Calculated properties

scheelite-type LuVO4 (I41/a), +2.4% biaxial strain in the (110) plane by SevenNet-0 (machine-learned potential) -> elastic strain energy 8.201 meV per atom, ⟨σ∥⟩ (tension positive) 4.677 GPa
SnGeSi₄ (I4̄m2), shear strain of +1.2% between the [110] and [001] directions by r2SCAN meta-GGA -> elastic strain energy 0.681 meV per atom, τ 0.804 GPa
PNO (Cc), +1.5% biaxial strain in the (001) plane by vdW-DF-C09 -> elastic strain energy 1.048 meV per atom, ⟨σ∥⟩ (tension positive) 0.941 GPa
MgAl₂Se₄ (I4̄2m), +3% (001) biaxial strain, out-of-plane dimension fixed by DFT-LDA -> elastic strain energy 13.64 meV per atom, ⟨σ∥⟩ (tension positive) 2.936 GPa
SiGe9 (I-4m2), +1.6% uniaxial strain along [110] by PET-OMAD-S (machine-learned potential) -> elastic strain energy 1.461 meV per atom, uniaxial stress (tension positive) 1.309 GPa
MoO₃ (P6₃), -2.4% (101̄0) biaxial strain by r2SCAN meta-GGA -> elastic strain energy 8.642 meV per atom, ⟨σ∥⟩ (tension positive) -4.867 GPa
antiperovskite Ca3SnO (Pm-3m), +0.75% biaxial strain in the (110) plane by r2SCAN+D3(BJ) -> elastic strain energy 1.167 meV per atom, ⟨σ∥⟩ (tension positive) 1.119 GPa
LiInSSe (I2₁2₁2₁), uniaxial strain ∥ [100]: +3% by r2SCAN meta-GGA -> elastic strain energy 1.756 meV per atom, uniaxial stress (tension positive) 0.797 GPa
zincblende CdTe, shear strain of +1.12% between the [001] and [110] directions by r2SCAN meta-GGA -> elastic strain energy 0.274 meV per atom, τ 0.222 GPa
C54 RuAl₂, -3% (001) biaxial strain by DFT-LDA -> elastic strain energy 32.66 meV per atom, ⟨σ∥⟩ (tension positive) -13.92 GPa
GaBP2 (P3m1), +2.4% biaxial strain in the (10-10) plane, other dimensions held by GGA-PBEsol -> elastic strain energy 15.47 meV per atom, ⟨σ∥⟩ (tension positive) 6.516 GPa
Ti₂AlN MAX phase, uniaxial strain ∥ [11̄00]: -2% by MACE-MPA-0 (machine-learned potential) -> elastic strain energy 4.478 meV per atom, uniaxial stress (tension positive) -5.444 GPa
TiSi3C4 (Amm2), -1% biaxial strain in the (001) plane by GFN1-xTB (tight binding) -> elastic strain energy 2.055 meV per atom, ⟨σ∥⟩ (tension positive) -2.924 GPa
SrC₂-I, +0.5% (100) biaxial strain by r2SCAN meta-GGA -> elastic strain energy 0.368 meV per atom, ⟨σ∥⟩ (tension positive) 0.682 GPa
PbSnTe2 (R3m), -1.2% uniaxial strain along [1-100] by CHGNet 0.3.0 (machine-learned potential) -> elastic strain energy -0.688 meV per atom, uniaxial stress (tension positive) -0.118 GPa
KB₃S₅ (P1), uniaxial strain ∥ [010]: -2.4% by MACE-MPA-0 (machine-learned potential) -> elastic strain energy 4.347 meV per atom, uniaxial stress (tension positive) -2.684 GPa